DFT results

hydroxylated monoclinic HfO2(-111), with 2.3 terminal OH and 2.3 bridging OH per nm², surface Hf atom (bonded to 6 O, and to O of the adsorbate; 1.6 Å below the adsorbate-free surface's top heavy atom; one of 2 alike) beside the adsorbed product of the step O-H* + Si(nPr)(OMe)3 → O-Si(nPr)(OMe)2* + MeOH, coverage 0.76 per nm²
functional: HSE06 ΔSCF on r²SCAN+rVV10 geometries
remark: its lab check passed, but had no case like this; the product may have lower forms; less sure for a transition metal in a compound
Hf 4f7/2 core-level shift with respect to the substrate line: 0.16 eV